Computed values

At the PBEsol ΔSCF on r2SCAN+rVV10 geometries level, a surface O atom (bonded to H and Si, and to Ta of the adsorbate; donating an H bond to O; 0.1 Å below the adsorbate-free surface's top heavy atom) beside the adsorbed product of the step O-H* + TaCl5 → O-TaCl4* + HCl on α-cristobalite SiO2(101) with 4.9 single silanols per nm² (coverage 0.61 per nm²) (remark: its lab check passed, but had no case like this; the product may have lower forms) shows a core-level O 1s binding energy (from the vacuum level of the adsorbate-free surface, calibrated to one measured line) of 539.21 eV and a core-level O 1s binding-energy shift (relative to the substrate's own line) of 1.26 eV.